DFT results

clean (0001)-oriented α-Al2O3 surface, surface Al atom (bonded to 3 O, and to I of the adsorbate; 0.5 Å above the adsorbate-free surface's top heavy atom) beside reacted HI (split into I (on Al) and H (on O)), surface concentration Γ = 0.73 nm⁻² / r2SCAN ΔSCF on r2SCAN+rVV10 geometries (remark: its lab check passed, but had no case like this; its calibration, in a metal, may not carry over; other products may be lower) / Al 2p3/2 core-electron binding energy (CEBE) from the adsorbate-free substrate's vacuum level on a scale anchored to one measured line 78.61 eV
acid dissociation [Ce(HO2)2(H2O)5]⁺ ⇌ [Ce(HO2)2(OH)(H2O)4] + H⁺ in water, ligand, in any protonation state: peroxide / PBE0-D3(BJ)/SMD//B3LYP-D4 with no outer waters and a literature proton hydration energy (remark: the same calculation in ωB97M-V/SMD missed its lab check; the method's mean absolute error on like measurements is 4.1 log units) / −log Ka at 25 °C 15.7
gas-phase reaction SiH3F → SiHF + H2 / RPBE//PBE0-D3(BJ) (remark: not checked against measurements) / ΔH_rxn at 298 K 180.5 kJ mol⁻¹
amorphous oxide of In and Zn in the atomic ratio 5:1, O atom (bonded to 2 In and 1 Zn; to 3 In and 1 Zn without the defect; 2.20 Å from the defect) at interstitial H (charge -1; as a hydroxyl; nearest metals Zn at 2.4 Å, Zn at 2.5 Å, In at 2.7 Å, In at 2.7 Å and In at 3.5 Å) / DFT (r2SCAN) (remark: not checked against measurements; a learned potential made the glass; it may ionize in a larger cell; metals trap two of the electrons, and in HSE06 such forms are almost never as stable as charge +1; includes a lasting rearrangement of the glass; without the cell's charged background, about 0.2 eV higher per unit of positive charge; with the core hole its sign may differ) / initial-state O 1s binding energy relative to the average for oxygen in the defect-free film -0.28 eV / initial-state oxygen 1s core-electron binding energy minus that of the same atom without the defect -0.45 eV
free pair of neutral fluorine and cesium atoms, lowest-energy electronic state found / scalar-relativistic r2SCAN / HOMO energy at 0.2 Å -2.79 eV / HOMO energy at 0.25 Å -2.97 eV / HOMO energy at 0.3 Å -3.84 eV / HOMO energy at 0.35 Å -1.22 eV / HOMO energy at 0.4 Å -1.87 eV / HOMO energy at 0.45 Å -2.17 eV
hydroxylated monoclinic ZrO2(-111), with 4.5 bridging OH per nm², reaction [C4H10O3P]H* + HfCl4 → [C4H10O3P]HfCl3* + HCl at a full inhibitor layer of butylphosphonic acid (bound by BuPO3H2 + OH* → PC4H10O3* + H2O; 4.5 per nm²), 1.33 nm² cell / optB88-vdW//r2SCAN+rVV10 (remark: not checked against measurements; an unconfirmed saddle; the reference layer relaxed to a lower form) / TS energy relative to separated reactants 0.09 eV / surface reaction barrier starting from the adsorbed state 1.37 eV
free pair of neutral neon and cobalt atoms, pair energy minus the sum of the isolated-atom energies, lowest state found / scalar-relativistic CCSD(T) (remark: not checked against measurements) / interatomic potential energy U(r) at r = 0.15 Å 9277.2 eV / interatomic potential energy U(r) at r = 0.2 Å 5264.3 eV / interatomic potential energy U(r) at r = 0.25 Å 3294.6 eV / interatomic potential energy U(r) at r = 0.3 Å 2222.9 eV / interatomic potential energy U(r) at r = 0.35 Å 1525.5 eV / interatomic potential energy U(r) at r = 0.4 Å 1044.0 eV
cubic yttrium oxide in Ia-3, C_O, under the most favourable growth conditions for the dopant, Δμ_C = -0.22 eV and Δμ_O = -5.88 eV relative to the elemental phases / r2SCAN with HSE06 band edges (remark: an unsure finite-size correction; not checked against measurements) / defect formation energy of the +4 charge state for EF at the valence band edge -7.24 eV